Calculated properties

r²SCAN gives a substitutional Ge impurity at the Mo site (GeMo) in cubic perovskite BaMoO3 (14.3% Ge doping) a DOS near EF (about ±0.4 eV) of 0.334 states/eV per atom. HLE17 gives a neutral Cu-on-Rh antisite in RhAuCu4 (F-43m) (24-atom cell) a DOS near EF (about ±0.4 eV) of 0.348 states/eV per atom. GAM predicts that Hf2MnFeIr2Al2 (P-4m2, tetragonal) has a DOS near EF (about ±0.4 eV) of 0.835 states/eV per atom, a spin polarization around the Fermi energy of -26.13 % and a largest atomic spin magnetic moment of 3.610 Bohr magnetons. GGA-PBEsol predicts that a neutral vacancy on the B sublattice (VB) in Sc2Ir5B2Si (P4/mbm, tetragonal) (40 atoms/cell) has a DOS near EF (about ±0.4 eV) of 0.268 states/eV per atom. GGA-PBEsol predicts that Ti substituting for Sc (7-fold site) in Sc4Ir3 (R-3m) (1 in 16) has a DOS near EF (about ±0.4 eV) of 0.507 states/eV per atom. GGA-PBEsol predicts that a neutral vacancy on the Ti sublattice (VTi) (site 2 of 3) in Ti4Mo3Al9 (P4/mmm, tetragonal) (32 atoms/cell) has a DOS near EF (about ±0.4 eV) of 0.658 states/eV per atom. HSE predicts that PtSi2 (Pnnm, orthorhombic) (remark: doubtful: the k-mesh, or the interpolation on it, may be too coarse) has a DOS near EF (about ±0.4 eV) of 0.243 states/eV per atom. HSE gives a substitutional F impurity at the B site (FB) in HfCo2B2 (I4/mmm, tetragonal) (on 1 of 10 sublattice sites) a DOS near EF (about ±0.4 eV) of 0.281 states/eV per atom. HISS gives infinite-layer SrCuO2 (P4/mmm) a DOS near EF (about ±0.4 eV) of 0.137 states/eV per atom. MS-PBEl predicts that Pt4Ni8Al11Ga (I4/mmm, tetragonal) has a DOS near EF (about ±0.4 eV) of 0.397 states/eV per atom. GGA-PBEsol gives Bi6Sb3AsSe4 (P1, triclinic) a DOS near EF (about ±0.4 eV) of 0.328 states/eV per atom and an energy of mixing ΔE_mix (reference states: Bi3Sb2Se2 and Bi3As2Se2, both in space group C2/m) of 3.362 meV per atom. HSE12s gives neutral Co on the Ag site (CoAg) in Mo6CoAg (Pm-3, cubic) (32 atoms/cell) a DOS near EF (about ±0.4 eV) of 0.541 states/eV per atom, a spin polarization around the Fermi energy of 6.00 % and a largest atomic spin magnetic moment of 2.590 Bohr magnetons. HSE predicts that Fe7Al2 (P-3m1, trigonal) has a DOS near EF (about ±0.4 eV) of 0.316 states/eV per atom, a spin polarization around the Fermi energy of -21.41 % and a largest atomic spin magnetic moment of 2.885 Bohr magnetons. HSE gives a neutral vacancy on the Co sublattice (VCo) (site 1 of 2) in Co4B3 (C2/c, monoclinic) (42 atoms/cell) (remark: doubtful: the cells may be in different spin or electronic states, so their differences needn't come from the stated change) a DOS near EF (about ±0.4 eV) of 0.147 states/eV per atom, a spin polarization around the Fermi energy of 45.12 %, a cell spin magnetic moment of 31 Bohr magnetons and a largest atomic spin magnetic moment of 1.697 Bohr magnetons. LDA predicts that a substitutional Br impurity at the B site (BrB) in Cr23C6-type Co20Al3B6 (on 1 of 6 sublattice sites) has a DOS near EF (about ±0.4 eV) of 1.192 states/eV per atom, a spin polarization around the Fermi energy of -38.50 % and a largest atomic spin magnetic moment of 1.138 Bohr magnetons. r²SCAN predicts that a substitutional Pt impurity at the Au site (PtAu) (6-fold site) in Ni2AuIn2 (P3m1, trigonal) (on 1 of 6 sublattice sites) has a DOS near EF (about ±0.4 eV) of 0.556 states/eV per atom.